tetragonal ordered Sc₀.₅In₀.₅N (P4/mmm), (110) surface, 4.6 Å thick / rSCAN (remark: doubtful: it includes the strain energy of another functional's geometry) / surface energy 1.0 J/m2
hexagonal Pt₂Si₃ (P6₃/mmc), (0001) surface, 18.0 Å thick / PW91 / work function 4.3 eV
Mo3ReS8 (Pmm2), As substituting for S (site 3 of 4), 6.25% As / LDA (remark: doubtful: the average over energy may be far from the value at the Fermi level itself, and can even change the other way) / density of states within about 0.4 eV of the Fermi level 0.282 states/eV per atom
tetragonal Bi₃In₄P (I4mm) / PBE / volume 30 Å³/atom
rhombohedral C₂ScTa (R-3m), (11-20) surface, 6.3 Å thick / LDA (remark: doubtful: it includes the strain energy of another functional's geometry) / surface energy 3.4 J/m2
ilmenite-type CaO₃Sn, neutral V(Ca), 30-atom simulation cell / PBEsol (remark: doubtful) / net spin moment of the cell 2 μB
alpha-BW, (110) surface, 6.6 Å thick / SevenNet-0 (machine-learned potential) / surface energy 2.2 J/m2
M-NbO₄Y, neutral V(Y), supercell size: 24 atoms, reference: pure elements / PBEsol / defect formation energy 14.9 eV